DFT results

Formula & System & Functional & Remark & Result \\
\hline
CH$_{3}$CHC adsorbed on the Si-terminated Mo$_{5}$Si$_{3}$(110) surface & - & rev-vdW-DF2 & this method missed its lab check & formation energy referenced to gas-phase CH$_{4}$ and H$_{2}$ 2.37 eV \\
hydrolytic cleavage of the Si-Si bond of Si(SiH$_{3}$)$_{2}$(OH)-SiH$_{3}$ in liquid water (cluster model for Si) & no further explicit waters, etchant at 1 mol/L, direct path with no adduct & LC-ωPBE-D3(BJ)/SMD//B3LYP-D4 & this method missed its lab check; a structure keeps a stray imaginary mode & Gibbs free energy of association of the separated reactants into the reactant complex at 25 °C 8.6 kJ mol⁻¹ \\